DFT results

## amorphous SiO2 with 4.1 OH per nm², reaction O-H* + O-B(OiPr)2* → (O)2B(OiPr)* + iPrOH (later ligand exchange; following O-H* + B(OiPr)3 → O-B(OiPr)2* + iPrOH; the grafted B is bonded to one O of the surface), 1.45 nm² cell
HSE06-D3(BJ)//r2SCAN+rVV10 results
remark: one patch of a glass that a learned potential made
computed gap of the thin slab with its surface states (before the step): 7.06 eV
highest occupied level of the slab (before the step, relative to vacuum): -8.33 eV
lowest unoccupied level of the slab (before the step, relative to vacuum): -1.28 eV
computed gap of the thin slab with its surface states (at the transition state): 6.20 eV
computed gap of the thin slab with its surface states (after the step, with any gaseous product gone): 7.24 eV
highest occupied level of the slab (after the step, with any gaseous product gone, relative to vacuum): -8.60 eV